Computed values

single gas-phase pair of neutral Cd and Au atoms, in the lowest electronic state located
functional: scalar-relativistic r²SCAN
ε_HOMO(R = 1.5 Å): -3.95 eV
ε_HOMO(R = 1.6 Å): -4.16 eV
ε_HOMO(R = 1.8 Å): -4.44 eV
ε_HOMO(R = 2 Å): -4.65 eV
ε_HOMO(R = 2.2 Å): -4.83 eV
ε_HOMO(R = 2.4 Å): -4.97 eV

single gas-phase pair of neutral Pd and I atoms, in the lowest electronic state located
functional: scalar-relativistic r²SCAN
ε_HOMO(R = 0.8 Å): -1.70 eV
ε_HOMO(R = 0.9 Å): -1.70 eV
ε_HOMO(R = 1 Å): -3.78 eV
ε_HOMO(R = 1.1 Å): -5.25 eV
ε_HOMO(R = 1.2 Å): -5.84 eV
ε_HOMO(R = 1.3 Å): -5.76 eV

single gas-phase pair of neutral Si and Te atoms, in the lowest electronic state located
functional: scalar-relativistic r²SCAN
ε_HOMO(R = 2 Å): -6.29 eV

an isolated pair of neutral Y and Sn atoms, lowest electronic state found
functional: scalar-relativistic r²SCAN
ε_HOMO(R = 0.7 Å): -3.62 eV
ε_HOMO(R = 0.8 Å): -4.10 eV
ε_HOMO(R = 0.9 Å): -4.13 eV
ε_HOMO(R = 1 Å): -4.14 eV
ε_HOMO(R = 1.1 Å): -4.11 eV
ε_HOMO(R = 1.2 Å): -4.04 eV

single gas-phase pair of neutral Sc and Sn atoms, in the lowest electronic state located
functional: scalar-relativistic r²SCAN
ε_HOMO(R = 0.6 Å): -3.76 eV
ε_HOMO(R = 0.7 Å): -3.21 eV
ε_HOMO(R = 0.8 Å): -2.26 eV
ε_HOMO(R = 0.9 Å): -3.67 eV
ε_HOMO(R = 1 Å): -3.68 eV
ε_HOMO(R = 1.1 Å): -3.64 eV

an isolated pair of neutral Mg and Rh atoms, lowest electronic state found
functional: scalar-relativistic r²SCAN
ε_HOMO(R = 1.1 Å): -3.22 eV
ε_HOMO(R = 1.2 Å): -3.60 eV
ε_HOMO(R = 1.3 Å): -4.21 eV
ε_HOMO(R = 1.4 Å): -4.54 eV
ε_HOMO(R = 1.5 Å): -4.36 eV
ε_HOMO(R = 1.6 Å): -4.53 eV

an isolated pair of neutral He and Cd atoms, lowest electronic state found
functional: scalar-relativistic r²SCAN
ε_HOMO(R = 0.07 Å): -4.28 eV
ε_HOMO(R = 0.1 Å): -4.22 eV
ε_HOMO(R = 0.125 Å): -4.19 eV
ε_HOMO(R = 0.15 Å): -4.18 eV
ε_HOMO(R = 0.2 Å): -4.16 eV
ε_HOMO(R = 0.25 Å): -4.05 eV

single gas-phase pair of neutral Co and Ni atoms, in the lowest electronic state located
functional: scalar-relativistic r²SCAN
ε_HOMO(R = 1.2 Å): -4.03 eV
ε_HOMO(R = 1.3 Å): -3.81 eV
ε_HOMO(R = 1.4 Å): -3.19 eV
ε_HOMO(R = 1.5 Å): -2.78 eV
ε_HOMO(R = 1.6 Å): -2.98 eV
ε_HOMO(R = 1.8 Å): -3.24 eV